When NaBa<sub>2</sub>(BO<sub>3</sub>)F<sub>2</sub> (space group P-42<sub>1</sub>m) is calculated with r²SCAN, the D<sub>calc</sub> is 4.83 g cm⁻³, the ΔE vs. competing phases is 78 meV atom⁻¹ and the cohesive energy is 5.55 eV atom⁻¹.
We ran r2SCAN+rVV10 on LiCuSb<sub>2</sub>S<sub>4</sub> (space group P2<sub>1</sub>/m) and found that its D<sub>calc</sub> is 4.33 g cm⁻³, its ΔE vs. competing phases is 7 meV atom⁻¹ and its cohesive energy is 3.51 eV atom⁻¹.
When LiLa<sub>2</sub>Cu<sub>2</sub> (space group P4/mbm) is calculated with PBEsol, the D<sub>calc</sub> is 5.87 g cm⁻³ and the DOS at the Fermi level is 0.90 per eV per atom.
We ran r2SCAN+rVV10 on Ag2TeS3 (space group Cc) and found that its D<sub>calc</sub> is 5.39 g cm⁻³, its ΔE vs. competing phases is -5 meV atom⁻¹ and its cohesive energy is 3.10 eV atom⁻¹.
We ran r²SCAN on CaMgGa<sub>3</sub> (space group I-4m2) and found that its D<sub>calc</sub> is 4.41 g cm⁻³, its ΔE vs. competing phases is -10 meV atom⁻¹, its cohesive energy is 2.90 eV atom⁻¹ and its DOS at the Fermi level is 0.21 per eV per atom.
We ran PBEsol on Ba<sub>2</sub>ZnBi<sub>2</sub> (space group Ibam) and found that its D<sub>calc</sub> is 6.92 g cm⁻³.
When LaTh2Ni2 (space group Cmmm) (no spin) is calculated with r²SCAN, the D<sub>calc</sub> is 9.57 g cm⁻³, the cohesive energy is 5.29 eV atom⁻¹ and the DOS at the Fermi level is 1.124 per eV per atom.
We ran r²SCAN on RhPb (space group P6/mmm) and found that its D<sub>calc</sub> is 12.21 g cm⁻³, its ΔE vs. competing phases is -22 meV atom⁻¹ and its DOS at the Fermi level is 0.32 per eV per atom.
When Ca<sub>2</sub>Se (space group R-3m) is calculated with PBE, the D<sub>calc</sub> is 2.69 g cm⁻³, the ΔE vs. competing phases is 67 meV atom⁻¹, the cohesive energy is 3.43 eV atom⁻¹ and the DOS at the Fermi level is 0.40 per eV per atom.
When Li<sub>2</sub>Si<sub>2</sub>O<sub>5</sub> (space group Ccc2) is calculated with r²SCAN, the D<sub>calc</sub> is 2.45 g cm⁻³, the ΔE vs. competing phases is -2 meV atom⁻¹ and the cohesive energy is 5.80 eV atom⁻¹. As measured, Li2Si2O5 (Ccc2) has a density of 2.454 g/cm³ (orthorhombic).
When LiCoAlSi (space group F-43m) is calculated with r²SCAN, the D<sub>calc</sub> is 4.44 g cm⁻³, the cohesive energy is 3.98 eV atom⁻¹ and the DOS at the Fermi level is 0.314 per eV per atom.
We ran r2SCAN+rVV10 on LaRh<sub>3</sub>Ga<sub>2</sub> (space group P6/mmm) and found that its D<sub>calc</sub> is 9.39 g cm⁻³, its ΔE vs. competing phases is -62 meV atom⁻¹, its cohesive energy is 5.49 eV atom⁻¹ and its DOS at the Fermi level is 0.53 per eV per atom.
When Tl4Al3Si3O12Cl (space group P-43n) is calculated with r²SCAN, the D<sub>calc</sub> is 4.87 g cm⁻³, the ΔE vs. competing phases is 30 meV atom⁻¹ and the cohesive energy is 5.53 eV atom⁻¹.
We ran r²SCAN on La<sub>2</sub>ZnO<sub>4</sub> (space group Cmce) and found that its D<sub>calc</sub> is 6.88 g cm⁻³, its ΔE vs. competing phases is 57 meV atom⁻¹ and its cohesive energy is 6.00 eV atom⁻¹.
When LaPd<sub>2</sub>Ga<sub>2</sub> (space group P4/nmm) is calculated with r²SCAN, the D<sub>calc</sub> is 8.32 g cm⁻³, the ΔE vs. competing phases is -13 meV atom⁻¹, the cohesive energy is 4.43 eV atom⁻¹ and the DOS at the Fermi level is 0.65 per eV per atom.
When OsSb<sub>2</sub> (space group Pnnm) is calculated with r²SCAN, the D<sub>calc</sub> is 11.07 g cm⁻³, the ΔE vs. competing phases is -61 meV atom⁻¹ and the cohesive energy is 4.46 eV atom⁻¹. Experiment gives OsSb2 (Pnnm) a density of 11.45 g/cm³ (loellingite).